- Cu<sub>4</sub>ZnAl (C2/m), (010) surface, 5.2 Å thick film: r2SCAN+D3(BJ) surface energy per unit area 2.09 J m⁻²
- AlCu (P2<sub>1</sub>/m), (010) surface, 8.0 Å thick film: r²SCAN surface energy per unit area 1.44 J m⁻²
- CaCo<sub>2</sub>Sn<sub>2</sub> (I4/mmm), (101) surface, 7.8 Å thick film: MACE-MPA-0 (machine-learned potential) surface energy per unit area 0.95 J m⁻²
- HfMn<sub>2</sub> (P6<sub>3</sub>/mmc), (10-10) surface, 12.6 Å thick film: r²SCAN (remark: doubtful: the cell isn't fully relaxed) surface energy per unit area 1.79 J m⁻²